DFT results

compound	symmetry	functional	magnetic moment per atom [μB per atom]
Li3CN5	Cmcm	r2SCAN	0.0